Simulation summary

Crystal  System  Method  Remark  Ligand-uptake reaction energy [eV]
amorphous AlOF model  reaction Al(PMe3)* + PMe3(g) → Al(PMe3)2* at a top Al atom (originally bonded to 4 F and 2 O), rebuilt surface, 1.39 nm² simulation cell  HSE06-D3(BJ)//r2SCAN+rVV10  not checked against measurements; a state may be metastable; one site of one small amorphous model  0.19